Crystal & System & Functional & Remark & Result \\
\hline
amorphous InGaZnO4 of low density (5.24 g/cm³) & Zn atom (bonded to 4 O; 2.48 Å from the defect) at interstitial H (charge +1; as a hydroxyl; nearest metals Zn at 2.5 Å, Zn at 2.5 Å, In at 2.8 Å, In at 2.8 Å and Ga at 2.9 Å) & r2SCAN & such values missed their lab check; a learned potential made the glass; includes a lasting rearrangement of the glass & ⁶⁷Zn quadrupolar coupling constant C_Q -23.4 MHz; quadrupolar asymmetry 0.37 \\
amorphous InGaZnO_x (In/Ga/Zn molar ratio 3/1/2) & Zn atom (bonded to 4 O; 3.61 Å from the defect) at interstitial H (charge -1; as H on metal; nearest metals Zn at 1.7 Å, In at 2.0 Å, Ga at 2.9 Å, Zn at 2.9 Å and Zn at 3.2 Å) & LAK on r2SCAN geometries & such values missed their lab check; a learned potential made the glass; usually not the lowest form at this charge & ⁶⁷Zn quadrupolar coupling constant C_Q -25.7 MHz \\
amorphous In-Ga-Zn oxide (In:Ga:Zn = 1:1:4) & Zn atom (bonded to 4 O at 1.90 to 2.07 Å), defect-free, quenched sample 4 & LAK on r2SCAN geometries & such values missed their lab check; a learned potential made the glass & ⁶⁷Zn quadrupolar coupling constant C_Q -24.8 MHz \\
a-GaZnO (Ga:Zn = 1:5) & Zn atom (bonded to 5 O; 3.84 Å from the defect) at interstitial H (charge -1; as H on metal; nearest metals Zn at 1.6 Å, Zn at 1.8 Å, Zn at 1.9 Å, Zn at 3.3 Å and Zn at 3.4 Å) & r2SCAN & such values missed their lab check; a learned potential made the glass; usually not the lowest form at this charge & ⁶⁷Zn quadrupolar coupling constant C_Q -16.3 MHz; quadrupolar asymmetry 0.81 \\
amorphous InGaZnO_x (In/Ga/Zn molar ratio 1/1/2) & Zn atom (bonded to 4 O at 1.87 to 2.15 Å), defect-free, quenched sample 2 & HSE06 on r2SCAN geometries & such values missed their lab check; a learned potential made the glass & ⁶⁷Zn quadrupolar coupling constant C_Q -30.8 MHz \\
a-InZnO (In:Zn = 1:3) & Zn atom (bonded to 4 O; 3.21 Å from the defect) at an O vacancy (charge +2; the missing O was bonded to 2 In and 2 Zn; nearest metals In at 1.6 Å, Zn at 2.8 Å, In at 2.8 Å, Zn at 3.2 Å and Zn at 3.2 Å) & LAK on r2SCAN geometries & such values missed their lab check; a learned potential made the glass; includes a lasting rearrangement of the glass & ⁶⁷Zn quadrupolar coupling constant C_Q 13.9 MHz \\
a-InZnO (In:Zn = 1:2) & Zn atom (bonded to 4 O; 3.84 Å from the defect) at an O vacancy holding one H (charge +1; as H on metal; the missing O was bonded to 1 In and 2 Zn; nearest metals Zn at 1.9 Å, In at 2.0 Å, Zn at 2.0 Å, In at 3.2 Å and Zn at 3.3 Å) & HSE06 on r2SCAN geometries & such values missed their lab check; a learned potential made the glass & ⁶⁷Zn quadrupolar coupling constant C_Q 20.9 MHz \\
amorphous InGaZnO_x (In/Ga/Zn molar ratio 1/3/6) & Zn atom (bonded to 3 O at 1.86 to 1.90 Å), defect-free, quenched sample 4 & r2SCAN & such values missed their lab check; a learned potential made the glass & ⁶⁷Zn quadrupolar coupling constant C_Q 57.5 MHz; quadrupolar asymmetry 0.05 \\
amorphous InGaZnO_x (In/Ga/Zn molar ratio 4/1/1) & Zn atom (bonded to 3 O at 1.82 to 1.94 Å), defect-free, quenched sample 2 & HSE06 on r2SCAN geometries & such values missed their lab check; a learned potential made the glass & ⁶⁷Zn quadrupolar coupling constant C_Q 57.7 MHz \\
a-InZnO (In:Zn = 1:5) & Zn atom (bonded to 4 O; 3.29 Å from the defect) at interstitial H (charge -1; as a hydroxyl; nearest metals Zn at 2.4 Å, Zn at 2.5 Å, Zn at 2.5 Å, Zn at 2.6 Å and Zn at 2.7 Å) & r2SCAN & such values missed their lab check; a learned potential made the glass; metals trap two of the electrons, and in HSE06 such forms are almost never as stable as charge +1; includes a lasting rearrangement of the glass & ⁶⁷Zn quadrupolar coupling constant C_Q 13.2 MHz; quadrupolar asymmetry 0.85 \\